First-principles data

Q: What does EV93 give for K2AgAuSe2 in C2/m (on the lattice of K2AgAuS2)?
A: The m_e* is 0.42 m_e.

Task: estimate the rev-vdW-DF2 result for ordered W0.75Mo0.25Se1.5Te0.5 in Pmm2, No. 25 ([010]–[001] shear strain: +4.5%).
Answer: m_e* 0.69 m_e

Task: estimate the GGA-PBEsol result for Bi1 Br6 In1 Na2 in R3, No. 146 (remark: doubtful).
Answer: m_e* 0.79 m_e

Q: What does HSE give for ordered WSe1.5Te0.5 in R3m, No. 160?
A: The m_e* is 0.44 m_e.

Q: What does DFT-LDA give for HfS3 in Cmcm?
A: The m_e* is 0.58 m_e.

Q: What does r²SCAN give for O11 Sb4 Ta2 in P-1, No. 2 ((001)-plane biaxial strain: +3%, cell clamped out of plane) (remark: doubtful)?
A: The m_e* is 0.79 m_e.

Task: estimate the rVV10 result for C20H14S2 in P21/c (at 2 GPa).
Answer: m_e* 1.49 m_e

Task: estimate the r²SCAN result for Cd1 Hg4 Mg1 S6 in Cm, No. 8 (+1.6% strain along [100], no Poisson relaxation).
Answer: m_e* 0.10 m_e

Q: What does DFT-LDA give for hexagonal lithium iodate (-1% uniaxial strain parallel to [0001])?
A: The m_e* is 0.58 m_e.

Q: What does r²SCAN give for Mg4 Sn1 Te5 in Imm2, No. 44?
A: The m_e* is 0.70 m_e.

Q: What does DFT-LDA give for C34H54Se2 in P-1, No. 2 (remark: doubtful)?
A: The m_e* is 6.48 m_e.

Task: estimate the r2SCAN+D3(BJ) result for C20H16Br2 in P-1, No. 2 (remark: doubtful).
Answer: m_e* 1.54 m_e

Q: What does r²SCAN give for Se2 Te1 Zn3 in I-4m2, No. 119 (+3% strain along [100], no Poisson relaxation)?
A: The m_e* is 0.11 m_e.

Task: estimate the r²SCAN result for Ba2 O6 Sc1 Ta1 in P4/mmm, No. 123 (remark: doubtful).
Answer: m_e* 0.47 m_e

Task: estimate the r2SCAN+D3(BJ) result for Ti3S5Te in P31m (on the lattice of Hf3S5Te) (remark: doubtful).
Answer: m_e* 1.34 m_e

Task: estimate the r2SCAN+D3(BJ) result for C12H32N2O9 in C2, No. 5.
Answer: m_e* 3.03 m_e

Q: What does r²SCAN give for Cs2La2TeSe3 in P3m1?
A: The m_e* is 0.61 m_e.

Task: estimate the DFT-LDA result for Ca1 H1 Hg1 P1 in P63mc, No. 186.
Answer: m_e* 0.43 m_e

Q: What does r2SCAN+D3(BJ) give for C6H18BGaO in P21/c (at 1 GPa)?
A: The m_e* is 0.88 m_e.

Task: estimate the mTASK result for Hf3 O10 Pb4 in I4/mmm, No. 139 (same cell size and shape as Ba4Hf3O10).
Answer: m_e* 0.45 m_e

Q: What does vdW-DF-cx give for brannerite-type zinc metavanadate (remark: doubtful)?
A: The m_e* is 1.64 m_e.

Q: What does SCAN+rVV10 give for Ge1 Hf3 N8 Si2 in Cm, No. 8 (at p = 10 GPa)?
A: The m_e* is 0.26 m_e.

Q: What does r2SCAN+rVV10 give for ordered Sn0.625Ge0.375O in P4mm, No. 99 (biaxially strained by +1.5% in the (001) plane)?
A: The m_e* is 0.26 m_e.

Task: estimate the r2SCAN+D3(BJ) result for Mo3 S1 Se5 in Cm, No. 8 (biaxially strained by +0.75% in the (001) plane) (remark: doubtful).
Answer: m_e* 0.64 m_e